DFT results

When CaMg2In5 (I4/mmm) is calculated with DFT-r2SCAN, the mean atomic volume is 24.3 Å³ per atom.